Calculated properties

Ga3PAs2 (P3m1), +1.5% biaxial strain in the (0001) plane, other dimensions held by GW (G0W0@PBEsol) -> calculated minimum vertical band gap 0.923 eV